First-principles data

DFT (r2SCAN) predicts that interstitial Cl in wurtzite AlN (space group P63mc) (charge +1) has a dNN(Cl–N) of 1.68 angstrom, a Cl–N stretching force constant for the nearest N atom of 20.2 eV/Å², a dNN(Cl–Al) of 2.13 angstrom, a Cl–Al stretching force constant for the nearest Al atom of 11.9 eV/Å², a Cl–Al distance to the 2nd nearest Al atom of 2.20 angstrom and a k_stretch(Cl–Al) for the 2nd closest Al atom to Cl of 8.3 eV/Å².